Relaxed structures from a DFT study of Sr on Hf's site next to Ta on Hf's site in HfZrO4 (Pc); polar orthorhombic phase, Hf and Zr in alternate (001) planes

They can include metastable forms, forms that only their symmetry keeps from distorting, and reference structures, such as a clean host or a free molecule. Many lattices were held, and may come from another functional. Learned potentials proposed many of the starting structures, and made any amorphous part.

A supercell with the defect (22 Hf, 96 O, 1 Sr, 1 Ta and 24 Zr atoms, net moment 1 μB), relaxed in HSE06:
144
Lattice="-5.2731 -10.1022 5.0861 -5.25 5.0511 -10.1482 5.2808 -5.0511 -10.1641" pbc="T T T"
Zr -0.135 -1.177 -17.771
O -1.436 -4.914 -16.461
O -1.38 0.193 -16.447
O -0.715 -2.217 -15.958
Ta -2.394 -6.216 -15.243
Hf 0.219 -3.858 -15.229
Hf -2.427 -1.171 -15.215
O -3.754 -5.274 -14.026
O -1.174 -4.866 -13.983
O -3.81 -0.185 -13.955
O -1.18 0.184 -13.946
O -1.935 -7.207 -13.54
O -4.541 -2.909 -13.415
O 0.713 -2.872 -13.432
O -1.915 -2.179 -13.418
O -4.49 -7.885 -13.074
Zr -0.135 -6.231 -12.706
Zr -2.761 -3.867 -12.684
Zr 2.485 -3.882 -12.717
Zr -0.145 -1.175 -12.682
Zr -2.779 1.196 -12.659
Zr -2.79 -8.925 -12.65
Zr -5.444 -6.234 -12.626
O 3.744 -4.991 -11.508
O -4.031 -10.301 -11.364
O -1.392 -9.929 -11.407
O -4.03 -5.233 -11.416
O 1.18 -5.216 -11.427
O -1.414 -4.876 -11.423
O -4.03 -0.191 -11.402
O -1.398 0.183 -11.401
O -0.734 -7.257 -10.925
O -3.339 -2.862 -10.87
O 1.975 -2.869 -10.871
O -5.968 -2.21 -10.884
O -0.701 -2.201 -10.88
O -5.98 -7.219 -10.799
O -3.322 2.162 -10.819
O -3.291 -7.958 -10.723
Hf 0.192 -8.914 -10.195
Hf 0.18 -3.884 -10.154
Hf -2.45 -11.276 -10.144
Hf -5.076 -8.924 -10.141
Hf -2.447 -6.227 -10.138
Hf 2.807 -6.24 -10.145
Hf -5.073 -3.88 -10.141
Hf -2.44 -1.178 -10.146
Hf -5.068 1.18 -10.126
O -3.832 -10.293 -8.854
O -1.205 -9.885 -8.908
O 1.378 -5.262 -8.9
O -3.834 -5.238 -8.888
O -6.462 -4.87 -8.87
O -1.202 -4.869 -8.894
O -3.821 -0.204 -8.88
O -6.444 0.16 -8.864
O -1.195 0.173 -8.889
O 3.919 -4.983 -8.792
O -1.899 -12.282 -8.355
O 0.698 -7.936 -8.369
O 3.356 -7.306 -8.377
O 0.738 -2.852 -8.385
O -7.153 -2.196 -8.366
O -1.918 -2.19 -8.354
O -4.572 -7.934 -8.297
O -7.2 -7.215 -8.309
O -1.928 -7.208 -8.32
O -4.552 -2.885 -8.339
O -4.559 2.157 -8.319
Zr -0.109 -11.235 -7.745
Zr -2.822 -8.889 -7.624
Zr 2.477 -8.914 -7.62
Zr -5.42 -6.222 -7.589
Zr -0.151 -6.246 -7.607
Zr -8.023 -3.902 -7.627
Zr -2.775 -3.876 -7.604
Zr 2.476 -3.916 -7.627
Zr -5.394 -1.198 -7.606
Zr -0.157 -1.188 -7.605
Zr -2.785 1.186 -7.615
O 1.253 -10.261 -6.364
O -9.153 -5.323 -6.401
O -4.056 -10.275 -6.3
O -1.39 -9.912 -6.312
O -4.018 -5.241 -6.329
O 1.23 -5.236 -6.334
O -1.396 -4.879 -6.33
O -6.618 -4.797 -6.311
O -4.049 -0.164 -6.334
O -1.407 0.18 -6.338
O -8.449 -2.647 -5.87
O -0.765 -11.839 -5.844
O -3.343 -7.92 -5.784
O 1.91 -7.893 -5.802
O -0.719 -7.279 -5.794
O -5.986 -7.218 -5.782
O 1.914 -2.857 -5.804
O -3.357 -2.848 -5.81
O -0.72 -2.209 -5.814
O -3.338 2.191 -5.778
O -5.937 -2.111 -5.708
Sr 0.085 -13.858 -5.051
Hf -5.109 -8.892 -5.05
Hf 0.2 -8.941 -5.065
Hf -7.736 -6.19 -5.056
Hf -2.441 -6.23 -5.067
Hf -5.069 -3.875 -5.055
Hf 0.193 -3.869 -5.061
Hf -2.438 -1.185 -5.07
Hf -2.572 -11.248 -5.003
O -3.866 -10.246 -3.766
O -1.223 -9.901 -3.789
O -3.82 -5.215 -3.822
O -6.456 -4.866 -3.8
O -1.181 -4.886 -3.815
O -3.828 -0.194 -3.816
O -1.192 0.178 -3.827
O -9.05 -5.29 -3.703
O -1.902 -12.326 -3.312
O -4.553 -7.901 -3.265
O -1.928 -7.214 -3.257
O -4.566 -2.875 -3.251
O 0.708 -2.868 -3.266
O -1.916 -2.208 -3.309
O -7.173 -7.251 -3.249
Zr -2.788 -8.891 -2.504
Zr -5.432 -6.229 -2.523
Zr -0.141 -6.24 -2.535
Zr -2.773 -3.868 -2.535
Zr -0.144 -1.167 -2.499
O -4.058 -10.281 -1.256
O -4.04 -5.233 -1.268
O -1.4 -4.872 -1.255
O -1.432 -9.917 -1.226
O -3.359 -7.902 -0.697
O -5.98 -7.231 -0.685
O -3.369 -2.858 -0.735
O -0.711 -2.204 -0.707
Hf -2.478 -11.29 0.025
Hf -5.1 -8.934 0.008
Hf -2.427 -6.235 0.004
O -3.849 -10.259 1.235
O -3.833 -5.229 1.233
O -4.572 -7.93 1.853
